Computed values

* non-crystalline InGaZnO4, H atom (neighbours Ga at 1.60 Å (which has 3 O), In at 2.19 Å (4 O); nearest O at 2.56 and 2.74 Å) at an O vacancy holding two H (charge 0; as two H on metals; the missing O was bonded to 1 In, 1 Ga and 1 Zn; nearest metals Ga at 1.8 Å, Zn at 2.2 Å, In at 2.3 Å, Zn at 2.8 Å and Ga at 3.6 Å): r2SCAN (remark: such values missed their lab check, which had only other elements; a learned potential made the glass; includes a lasting rearrangement of the glass) quadrupolar coupling C_Q(²H) 0.071 MHz, asymmetry η_Q of the quadrupole coupling tensor 0.21